Computed values

According to r²SCAN+D3(BJ), triclinic C4H8N2O2Se in P-1, No. 2 (+3% axial strain along [010] at fixed cross-section) (remark: doubtful) has an orientationally averaged effective hole mass (harmonic average) of 4.382 mₑ.
According to PBEsol, Ag3AsS4 in Pmn21 (at 1 GPa) has an orientationally averaged effective hole mass (harmonic average) of 0.226 mₑ.
At the PBEsol level, monoclinic Sr2SiH8 in C2/m, No. 12 shows an orientationally averaged effective hole mass (harmonic average) of 2.000 mₑ.
At the PBEsol level, tetragonal RbMgAuTe2 in I-4m2, No. 119 (remark: doubtful) shows an orientationally averaged effective hole mass (harmonic average) of 0.780 mₑ.
At the AM05 level, hexagonal CaLiAs in P-6m2, No. 187 (remark: doubtful: the gap is so narrow that the bands may be inverted) shows an orientationally averaged effective hole mass (harmonic average) of 0.722 mₑ.
According to vdW-DF-cx, tetragonal ZnMoO4 in I41/a, No. 88 has an orientationally averaged effective hole mass (harmonic average) of 1.661 mₑ, a c11 of 94.95 GPa, a c12 of 265.1 GPa, a c13 of 84.06 GPa and a c33 of 104.1 GPa.
At the PBEsol level, NaHSe in P21/m (+0.75% shear strain between [001] and [010]) shows an orientationally averaged effective hole mass (harmonic average) of 0.565 mₑ, a total energy per atom referenced to zero strain of 0.016 meV per atom and a shear stress of 0.038 GPa.
According to SCAN+rVV10, trigonal CaPb2Te3 in P-3m1, No. 164 has an orientationally averaged effective hole mass (harmonic average) of 0.182 mₑ.
At the HLE17 level, monoclinic Sn2SSeTe2 in P2, No. 3 shows an orientationally averaged effective hole mass (harmonic average) of 0.337 mₑ and a median optical transition energy E_med of 1.858 eV.
At the revTPSS level, monoclinic PbBi2Te2Se2 in P2/m, No. 10 (+1.5% axial strain in the [100] direction) shows an orientationally averaged effective hole mass (harmonic average) of 0.232 mₑ.
According to PBEsol, tetragonal Ca2Cu2ZnO2S2 in I4/mmm, No. 139 ((100) biaxial strain, ε = +1.5%) has an orientationally averaged effective hole mass (harmonic average) of 0.696 mₑ, a total energy per atom referenced to zero strain of 3.008 meV per atom and a mean in-plane normal stress in the tension-positive convention of 2.362 GPa.
According to r²SCAN+D3(BJ), trigonal PbZn5Se6 in P3m1, No. 156 has an orientationally averaged effective hole mass (harmonic average) of 0.446 mₑ.
At the SCAN+rVV10 level, chrysene (C18H12) (at a pressure of 1.5 GPa) shows an orientationally averaged effective hole mass (harmonic average) of 1.663 mₑ.
According to PBEsol, triclinic Fe4Sb4Se3S in P1, No. 1 (at a pressure of 5 GPa) (remark: doubtful) has an orientationally averaged effective hole mass (harmonic average) of 0.783 mₑ.
According to r²SCAN+rVV10+SOC, monoclinic C8H8I4 in P21/c, No. 14 has an orientationally averaged effective hole mass (harmonic average) of 1.315 mₑ.
At the PBEsol level, monoclinic Ca2Ag2Bi2Se3S3 in Pm, No. 6 shows an orientationally averaged effective hole mass (harmonic average) of 0.686 mₑ.
At the HSE06 level, Sn3Si3N8 in C2 (+1.5% uniaxial strain along [001]) (remark: doubtful) shows an orientationally averaged effective hole mass (harmonic average) of 1.500 mₑ.
At the PBEsol level, Cd2Zn2Se3Te in C2 (+1% biaxial strain in the (001) plane, other dimensions held) shows an orientationally averaged effective hole mass (harmonic average) of 0.150 mₑ, a total energy per atom referenced to zero strain of 1.623 meV per atom and a mean in-plane normal stress in the tension-positive convention of 1.168 GPa.
At the LDA level, monoclinic C6H6INO in P21, No. 4 (at a pressure of 1 GPa) shows an orientationally averaged effective hole mass (harmonic average) of 1.421 mₑ.
According to MS0, rhombohedral BaTl2Se2O8 in R-3m, No. 166 (remark: doubtful) has an orientationally averaged effective hole mass (harmonic average) of 3.037 mₑ.
At the PBEsol level, monoclinic NaGaCr2O8 in C2/m, No. 12 ((100) biaxial strain, ε = +3.6%) (remark: doubtful) shows an orientationally averaged effective hole mass (harmonic average) of 2.103 mₑ.
At the r²SCAN+D3(BJ) level, monoclinic C7H4NiO2S7 in C2/c, No. 15 (at a pressure of 4 GPa) shows an orientationally averaged effective hole mass (harmonic average) of 2.920 mₑ.
At the PBEsol level, tetragonal YBiO4 in I41/amd, No. 141 (in the YVO4 lattice) shows an orientationally averaged effective hole mass (harmonic average) of 0.341 mₑ.
At the r2SCAN level, orthorhombic Ga5Al3AsSb7 in Pmm2, No. 25 shows an orientationally averaged effective hole mass (harmonic average) of 0.118 mₑ.